Calculated properties

HSE06 on r²SCAN+rVV10 geometries gives the (100) 180° DW in polar Pca21-phase ZrO2 (with the tetragonal pattern reversed and the polar layers in register, strained across the polar axis by -1.5% along a and 0% along b) (remark: not checked against measurements) a domain wall formation energy (DWE) of 256.6 mJ/m² and a collective domain-wall motion barrier (one step, O crossing the cation plane) of 27.4 mJ/m².

HSE06 gives interstitial Si in HfZrO4 (Pc) (an ordered alloy, in the lowest form on its migration path) (remark: a rival form or path lies close; not checked against measurements) a relaxation volume in charge state +4 with the Fermi level at the valence band maximum of 19.5 Å³ and a relaxation volume at charge +4, Fermi level at the bottom of the conduction band of 26.5 Å³.

r²SCAN+rVV10 gives monoclinic (P21/c) Hf0.5Zr0.5O2 with Sb on 12.5% of the cation sites and compensating vacancies on 3.12% of the O sites (stress-free, one quasi-random Hf14Zr14Sb4O62 cell) a mean static relative permittivity at constant strain of 21.3, a lowest eigenvalue of the clamped static dielectric tensor of 17.5, a second-largest principal static permittivity at constant strain of 21.7 and a highest principal static k value at fixed strain of 24.7.

ωB97X-D3(BJ) gives gaseous HfCp(NH2)3⁺ (doublet, cation of: triamido(cyclopentadienyl)hafnium) a distance from the Hf centre to the nearest ligand C atom of 2.474 Å, a longest Hf(center)–C(ligand) distance of 2.484 Å, a distance from the Hf centre to the nearest ligand N atom of 2.012 Å, a longest Hf(center)–N(ligand) distance of 2.118 Å, a ∠Cp–Hf–N of 118 degrees and a smallest N–Hf–N bond angle of 77 degrees.

r²SCAN+rVV10 predicts that the reaction Mo(CO)6 → Mo(CO)5* + CO* at a full inhibitor layer of acetic acid (bound by AcOH → C2H3O2* + ½ H2; 7.4 per nm²) on clean (110) facet of W (in-plane cell area 1.48 nm²) (remark: not checked against measurements; a structure isn't fully relaxed; from a constrained structure, not a true saddle; the inhibitors move aside, over an unknown barrier) has a ΔE_TS (vs. separated reactants) of 5.52 eV, an activation energy from the adsorbed state of 5.90 eV and an E_TS(inhibited) − E_TS(uninhibited), each at its best site of 11.12 eV.

r²SCAN+rVV10 predicts that F adsorbed on clean Al(111), coverage 14.5 nm⁻² (0.83 nm² slab cell) (remark: a rebuilt layer, which a real surface needn't reach; from a provisional projection) has a mean ICOHP per F–Al bond for added F coordinated to 2 Al and lying more than 0.6 Å below at least one of them of -4.82 eV and a mean ICOBI bond order of F–Al bonds for an added F atom bound to 2 Al with at least one of them over 0.6 Å higher than itself of 0.36.

PBE0-D3(BJ)//ωB97X-D3(BJ) predicts that gaseous NbOBr2⁻ (triplet, anion of: dibromooxoniobium) (remark: the singlet is spin-contaminated, so the true gap may differ much) has an electronic energy of the singlet state with respect to the triplet state of 0.22 eV.

ωB97M-V//ωB97X-D3(BJ) predicts that gaseous FeO (name: iron monoxide) has a Fe 3d character of the orbital vacated on vertical ionization of 100 % and an RMS radius of the vertically ionized orbital of 0.8 Å.

HSE06 ΔSCF on r²SCAN geometries gives a carbon substitutional neighboring a bismuth substitutional (C_Si–Bi_Si) in silicon-I (charge +1, atom: Bi with 1 C at 2.40 Å and 3 Si at 2.66 Å, part of the defect) (remark: such values missed their lab check, which had only other elements; one k-point can split like atoms by about 0.3 eV; the frozen core may make Bi's shifts too large) a Bi 4f binding energy minus that of bismuth substituting for silicon in charge state +1 of 0.29 eV.

LDA on r²SCAN+rVV10 geometries predicts that a ferroelectric Pca2_1 Hf0.5Zr0.5O2(001) film sandwiched between Ir(110) electrodes under short-circuit conditions (8 cation layers thick, ordered alloy, fcc Ir strained to match the film, abrupt interfaces, single domain, polarization relative to cubic fluorite) (remark: not checked against measurements) has an out-of-plane electric field E_film (negative if opposed to the polarization P) of 0.5 MV/cm.

optB88-vdW//r²SCAN+rVV10 predicts that the reaction O-H* + RuCpEt(CO)2 → O-RuEt(CO)2* + CpH (RuCpEt(CO)2 = dicarbonyl(cyclopentadienyl)(ethyl)ruthenium) on TiN(111), with a full layer of O in the places of the next N, and H on one O in three (0.93 nm² cell) (remark: r2SCAN+rVV10 missed its lab check on barriers; from a constrained structure, not a true saddle) has an activation energy from the adsorbed state of 1.41 eV and a ΔE_TS (vs. separated reactants) of 0.39 eV.

r²SCAN on r²SCAN+rVV10 geometries gives a surface O atom (bonded to Si, and to In of the adsorbate; 0.3 Å below the adsorbate-free surface's top heavy atom) beside the adsorbed product of the step O-InMe2* + O3 → O-InMe(OOOMe)* (earlier: InMe3 binds at O-H and loses Me as CH4) on α-cristobalite SiO2(101) slab with single (Q3) silanols at a coverage of 4.9 nm⁻² (adsorbed at an areal density of 0.61/nm²) (remark: the product may have lower forms) an O Bader charge (ground state) of -1.49 e and a Bader charge on O in the core-hole state, including the charge of the hole of -0.84 e.

r2SCAN gives Re at the Σ11 (113)[1-10] symmetric tilt grain boundary in bcc Mo (substituting for Mo 2.3 Å from the boundary plane, one solute atom per 0.99 nm²) (remark: this method missed its lab check) an E_seg relative to a substitutional site in bulk Mo (negative if bound) of -0.18 eV.

PBE0-D3(BJ)/SMD//B3LYP-D4 with no outer waters gives the aqueous conversion of [Fe(HP2O7)(OH)(H2O)3]⁻ (octahedral, sextet, ligand bound by 2 phosphoryl O, protonated at phosphoryl O) to [Fe(P2O7)(H2O)4]⁻ (octahedral, sextet, ligand bound by 2 phosphoryl O) (balanced by liquid water; ligand, in any protonation state: pyrophosphate) (remark: not checked against measurements) a ΔG⦵ at 25 °C of 3.4 kJ mol⁻¹.

r²SCAN ΔSCF gives a tin atom occupying a hafnium lattice site (Sn_Hf) in zircon-type hafnium orthosilicate (charge -2, atom: O with 1 Si at 1.60 Å, 1 Hf at 2.10 Å and 1 Sn at 2.31 Å, 2.3 Å from the defect) (remark: such values missed their lab check) an O 1s core-level shift relative to the perfect crystal of -1.36 eV, an initial-state term of ΔE_B(O 1s) (defective minus perfect crystal) of -1.25 eV and a core-hole screening component of the oxygen 1s XPS chemical shift vs. the defect-free crystal of -0.11 eV.

rev-vdW-DF2 predicts that surface-bound Cl atom on Al-terminated Al3Ta(110) (remark: this method missed its lab check) has an adsorption energy ΔE_ads (exothermic negative) of -3.90 eV and a formation energy relative to HCl(g) and H2(g) of -1.62 eV.

harmonic transition-state theory on optB88-vdW//rev-vdW-DF2 predicts that the reaction MoH2Cp2* → MoH2(cyclo[CCHCHCHCH])(Cp)* + H* on Si-terminated hexagonal MoSi2(10-11) (remark: the same calculation in rev-vdW-DF2 missed its lab check on barriers) has a base-10 logarithm of the forward reaction rate constant in s⁻¹ at 200 °C of 2.6, a base-10 logarithm of the forward reaction rate constant in s⁻¹ at 300 °C of 4.2, a base-10 logarithm of the forward reaction rate constant in s⁻¹ at 400 °C of 5.4, a lg(k_rev/s⁻¹) at 300 °C, site-normalised, unit coverages of -7.3 and a log10 of the reactive sticking probability at 300 °C of -1.5.

r²SCAN on r²SCAN+rVV10 geometries predicts that a surface Al atom (bonded to 3 O, and to Cl of the adsorbate; 0.2 Å above the adsorbate-free surface's top heavy atom; one of 3 alike) beside reacted SiHCl3 (split into Cl2HSi (on Al and O) and Cl (on Al)) on bare alpha-Al2O3 (0001) (adsorbed at an areal density of 0.73/nm²) (remark: other products may be lower) has an Al Bader charge (ground state) of 2.46 e, a Bader charge on Al in the core-hole state, including the charge of the hole of 2.89 e and a range of initial-state Al 2p3/2 core-level shifts among like atoms (max − min) of 0.34 eV.

r²SCAN ΔSCF on r²SCAN+rVV10 geometries gives a C atom (bonded to 2 H, C and S) of intact adsorbed EtSH on fluorinated m-HfO2(-111) slab with 18.3 F atoms per nm² of surface (adsorbed at an areal density of 0.76/nm²) (remark: not checked against measurements; the surface is metastable, as it has a lower form; a bond of the surface opens) a core-level C 1s binding-energy shift (relative to C bonded to 2 H, C and S in gaseous EtSH) of -0.01 eV, an initial-state part of the C 1s shift (relative to C bonded to 2 H, C and S in gaseous EtSH) of 1.18 eV and a final-state (screening) part of the C 1s shift (relative to C bonded to 2 H, C and S in gaseous EtSH) of -1.19 eV.

PBEsol ΔSCF on r²SCAN+rVV10 geometries gives a Si atom (in C2H7NSi; bonded to H and N, and to 2 N of the surface) of the adsorbed product of the step N-H* + N-SiH(NMe2)2* → (N)2SiH(NMe2)* + HNMe2 (earlier: SiH(NMe2)3 binds at N-H and loses NMe2 as HNMe2) on β-Si3N4(0001) with 6.0 NH2 and 6.0 NH per nm² (coverage 0.67 per nm²) (remark: not checked against measurements; the product may have lower forms) a core-level Si 2p3/2 binding-energy shift (relative to Si bonded to H and 3 N in gaseous SiH(NMe2)3) of -1.36 eV.

r²SCAN+rVV10 predicts that pseudomorphic Mg on V(100) (remark: this method missed its lab check on wetting; the slab's magnetism may be an artefact) has a formation energy per atom of monolayer 1 relative to the unstrained bulk metal (negative = wetting) of -0.57 eV, a layer-resolved formation energy per atom, ML 2, relative to unstrained bulk metal of 0.08 eV, a layer-resolved formation energy per atom, ML 3, relative to unstrained bulk metal of 0.06 eV, an excess surface energy of the monolayer-covered substrate over the bare substrate, bulk-metal reference of -1.04 J m-2, an adsorption energy per atom of the first monolayer, free-atom reference (positive = exothermic) of 2.39 eV and an E_buried − E_overlayer per film atom, for the first monolayer under the top substrate layer of 1.48 eV.

harmonic transition-state theory on RPBE//rev-vdW-DF2 gives CH2C(O)CHCC(C)CC* + O* → CHC(O)CHCC(C)CC* + OH* on Ru(10-11) a common logarithm of the rate constant of the forward reaction in s⁻¹ per site, at 200 °C and unit coverages of 1.4, a common logarithm of the rate constant of the forward reaction in s⁻¹ per site, at 300 °C and unit coverages of 3.4, a common logarithm of the rate constant of the forward reaction in s⁻¹ per site, at 400 °C and unit coverages of 4.8 and a lg(k_rev/s⁻¹) at 300 °C, site-normalised, unit coverages of 8.0.

RPBE//rev-vdW-DF2 gives surface decomposition of CHNH* to CNH* + H* on the Al termination of Al3Ti(110) (remark: not checked against measurements) a ΔE of reaction with adsorbates at infinite separation of 0.58 eV.

RPBE gives the Σ5 (310)[001] symmetric tilt coincidence-site-lattice boundary in CsCl-type IrAl with S occupying the Al site (0.85 nm² per solute atom) (remark: not checked against measurements) a change in Griffith work of interfacial separation per solute atom (Rice-Wang, negative if embrittling), solute at the energetically preferred site on either fracture surface of -1.61 eV.